Simulation summary

[r2SCAN+rVV10//rev-vdW-DF2] AlH3(N(CH3)3) adsorbed on Ru(0001) precovered with 13.8 Al per nm², 1.02 nm² surface supercell (remark: the same calculation in rev-vdW-DF2 missed its lab check on clean surfaces; an adsorbed state may be short-lived; it may split as it lands): ΔΔE_ads vs. clean surface (positive = weaker binding) = 3.52 eV